Calculated properties

monoclinic BiYCaSe$_4$ [P2/m, monoclinic] by r2SCAN+rVV10 (remark: without LO-TO splitting) -> top optical phonon 217 cm-1
orthorhombic GeAsSe [Pnna, orthorhombic] by r2SCAN+rVV10 -> mean on site force constant (Ge) 202 N/m, mean on site force constant (As) 147 N/m, mean on site force constant (Se) 127 N/m
hexagonal CuBaSb [P6$_3$/mmc, hexagonal], negative charge carriers (e⁻) by r2SCAN with spin–orbit coupling (remark: The undoped crystal's own electrons and holes change the coefficient by 10 μV/K or more up to 10²⁰ per cm³ at 300 K, up to 10²⁰ at 600 K and up to 10²¹ at 900 K, and the second set's often at heavier doping and lower temperature too. Those values, of which some even have their sign reversed, hang on the overlap, and on giving electrons and holes the same relaxation time. r2SCAN can close a real gap. HSE06 gives these bands no gap) -> Seebeck coefficient at 900 K (doping 1e+18 per cm³) 3 μV/K, Seebeck coefficient at 900 K (doping 1e+19 per cm³) 0 μV/K, Seebeck coefficient at 900 K (doping 1e+20 per cm³) -30 μV/K, Seebeck coefficient at 900 K (doping 1e+21 per cm³) -104 μV/K
marcasite-type RuSb$_2$, negative charge carriers (e⁻) by HSE06 with spin–orbit coupling -> Seebeck coefficient at 900 K (doping 1e+18 per cm³) 99 μV/K, Seebeck coefficient at 900 K (doping 1e+19 per cm³) -201 μV/K, Seebeck coefficient at 900 K (doping 1e+20 per cm³) -263 μV/K, Seebeck coefficient at 900 K (doping 1e+21 per cm³) -109 μV/K
Ca3GeSe4 [Pmm2] by r2SCAN+rVV10 -> spontaneous polarisation 15.1 μC/cm², switching barrier upper bound 10.0 meV/atom, polar well depth upper bound 10.0 meV/atom, ideal switching field upper bound 7.1 MV/cm, non-polar reference's energy above the crystal 10.0 meV/atom
A-type Lu$_2$O$_3$ [P$\bar{3}$m1, trigonal] by r²SCAN -> vibrational free energy (50 K) 57 meV/atom, vibrational free energy (100 K) 54 meV/atom, vibrational free energy (200 K) 42 meV/atom, vibrational free energy (298 K) 21 meV/atom, vibrational free energy (600 K) -80 meV/atom, vibrational free energy (1000 K) -270 meV/atom
monoclinic Li$_2$FeS$_2$O$_8$ [P2$_1$/c, monoclinic], 300 K by r2SCAN+U -> lattice thermal conductivity (a) 2.6 W/(m K), lattice thermal conductivity (b) 2.1 W/(m K), lattice thermal conductivity (c) 2.5 W/(m K)
orthorhombic Rh$_2$CaO$_4$ [Pnma, orthorhombic] by r²SCAN -> electronic permittivity 7.86, ionic permittivity 5.00, refractive index 2.80, birefringence 0.181, reflectance below the gap 0.225, electronic polarisability 12.6 Å³ per formula unit